Computed values

orthorhombic GaAlPSb [#25]
functional: r2SCAN
bulk elastic modulus: 69 GPa

Zn3V2O8 [Cmce]
functional: HSE06+BSE
lowest direct exciton binding energy: 0.826 eV
energy of the first bright exciton: 3.998 eV
n(589 nm) with excitonic effects: 2.238

orthorhombic Na₂ZnSiS₂Se₂ [#42], (010) biaxial strain, ε = +1.2%
functional: PBEsol
calculated E_g: 0.99 eV

cubic TaW₂ [#227], keeping the TaV₂ lattice
functional: r2SCAN
mean distance to the closest neighbouring atom: 2.655 Å
W-site bond length averaged over the 6 nearest neighbours: 2.510 Å

rhombohedral Zn₆S₃Se₂Te [#160]
functional: PET-OMat-S (machine-learned potential)
wavenumber of the lowest-lying optical phonon at the Brillouin zone centre (negative if imaginary): 30.67 1/cm
average κ_L at 300 K: 7.511 W/(m·K)
basal-plane (⊥ c) lattice thermal conductivity at T = 300 K: 8.438 W/(m·K)
phonon thermal conductivity along the c-axis at 300 K: 5.656 W/(m·K)
direction-averaged lattice contribution to the thermal conductivity at 300 K with every element isotopically pure: 7.768 W/(m·K)

trigonal La₃Tl₂Ga [#164]
functional: mBEEF
calculated E_g: 0.00 eV

WFe3Si2 [P4/mmm]
functional: HSE12
remark: without LO-TO splitting
ω_max(Γ): 475 1/cm

tetragonal Fe₂Co [#139], P = 12 GPa
functional: AM05
V/N: 10.5 Å³ per atom

AgIn2PS2 [I-4m2]
functional: MACE-MPA-0 (machine-learned potential)
C44: 25.28 GPa
Hill-averaged Poisson ratio: 0.363
longitudinal sound speed in the polycrystalline material: 4.069 km/s
transverse sound velocity v_t of the polycrystalline aggregate: 1.885 km/s
Debye characteristic temperature from elastic data: 214.2 K

trigonal Rb₂TeO₃ [#150], (0001) in-plane biaxial strain of +1.5%, no out-of-plane cell relaxation
functional: r2SCAN
remark: without LO-TO splitting
ω_max(Γ): 762 1/cm

rhombohedral CdB₂GeO₆ [#148]
functional: r²SCAN+rVV10
remark: doubtful
reciprocal of the direction-averaged inverse hole effective mass: 1.633 m_0

cubic YbNi₄Cd [#216]
functional: OFR2
V/N: 13.4 Å³ per atom